First-principles data

## NbPd8 [I4/mmm], (100) surface, 8.2 Å film
r²SCAN+D3(BJ)-ATM results
remark: doubtful: it includes the strain energy of another functional's geometry
surface energy σ: 2.2 J/m²